First-principles data

compound & symmetry & theory & formation energy of a 5 nm particle, from slabs that a learned potential relaxed and DFT didn't [eV per atom] \\
\hline
TiGeTe$_{4}$ & No. 36 & r2SCAN+rVV10, with faces that a learned potential relaxed and DFT didn't & -0.338 \\
Fe$_{2}$Zn$_{5}$ & No. 127 & r2SCAN, with faces that a learned potential relaxed and DFT didn't & 0.194 \\